Within r2SCAN meta-GGA, Rb2Ca2AsSb [P4mm] (+1% biaxial strain in the (001) plane) is found to have a calculated band-gap energy of 2.0 eV.

Within HSE06@PBE, HgPb2S3 [P3m1, No. 156] is found to have a calculated band-gap energy of 1.0 eV.

GaInS2 [P-6m2, No. 187] (+3% uniaxial strain parallel to [0001]) was studied in HSE06@PBE, where its calculated band-gap energy equals 2.0 eV.

MgCaAsI [Pmm2, No. 25] was studied in GW (G0W0@PBE), where its calculated band-gap energy equals 2.0 eV.

ZnCdS2 [P-4m2, No. 115] ((001)-plane biaxial strain: +0.75%) was studied in HSE06@PBE, where its calculated band-gap energy equals 2.5 eV.

TaNb2CP2 [Cm] was studied in DFT (PBEsol), where its calculated band-gap energy equals 0.0 eV.

MoTi2NbN4 [P4/mmm, No. 123] was studied in AM05, where its calculated band-gap energy equals 0.0 eV.

Within HSE06@PBE, SiO2 [C2/c] (+0.8% uniaxial strain along [001]) is found to have a calculated band-gap energy of 7.5 eV. In the lab, unstrained SiO2 (phase not stated) shows a band gap of 9.0 eV (300 K).

MoTi3Zr3N7 [Cm, No. 8] was studied in r2SCAN meta-GGA, where its calculated band-gap energy equals 0.0 eV.

ZrCl4 [P2/c, No. 13] was studied in DFT-LDA, where its calculated band-gap energy equals 3.2 eV.

Sn2SiC [P-6m2, No. 187] was studied in r2SCAN meta-GGA, where its calculated band-gap energy equals 0.0 eV.

Within GW (G0W0@PBE), HfO2 [P4_2/nmc, No. 137] ((001)-plane biaxial strain: -2%) is found to have a calculated band-gap energy of 6.2 eV. In experiments on unstrained HfO2 (monoclinic, P21/c), the band gap is 5.7 eV.

Within HSE06@PBE, zinc-blende InP [F-43m] is found to have a calculated band-gap energy of 1.1 eV. Experimentally, InP (F-43m) has a band gap of 1.34 eV (298 K).

Within WC, a nanosheet of Sb2SeTe2 is found to have a calculated band-gap energy of 0.7 eV.

Within DFT (PBE), orthorhombic perovskite ZrSrO3 [Pnma, No. 62] is found to have a calculated band-gap energy of 3.8 eV.

Ti2SiGe [Pmma] (-1% biaxial strain in the (010) plane) was studied in r2SCAN meta-GGA, where its calculated band-gap energy equals 0.0 eV.

Bi2LiKO6 [R3, No. 146] was studied in HSE06@PBE, where its calculated band-gap energy equals 0.9 eV.

Within HSE06 hybrid DFT, ZnMgO2 [P3m1, No. 156] is found to have a calculated band-gap energy of 3.0 eV. Experimentally, Mg0.5Zn0.5O (alloy) has a band gap of 4.5 eV (film).

Within PW91, cubic BaTiO3 [Pm-3m] (+2.4% biaxial strain in the (001) plane) is found to have a calculated band-gap energy of 1.6 eV. In the lab, unstrained BaTiO3 (Pm-3m) shows a band gap of 3.41 eV (thermal gap from high-temperature equilibrium conductivity (above 600 C), conductivity minimum vs PO2).

Al2ZnO4 [Fd-3m, No. 227] (using the ZnGa2O4 cell parameters) was studied in WC, where its calculated band-gap energy equals 3.3 eV.

Within HSE06@PBE, β-K2CO3 (+0.5% uniaxial strain parallel to [010]) is found to have a calculated band-gap energy of 5.9 eV.

Within DFT (PBE), ZrHfGe2Se8 [C222, No. 21] (under 2 GPa) is found to have a calculated band-gap energy of 0.0 eV.

Within DFT (PBEsol), Nb4AsP3 [C2, No. 5] ((001)-plane biaxial strain: +2.4%) is found to have a calculated band-gap energy of 0.0 eV.

Zn2Cd3S3Se2 [Cm, No. 8] was studied in DFT-LDA, where its calculated band-gap energy equals 0.8 eV.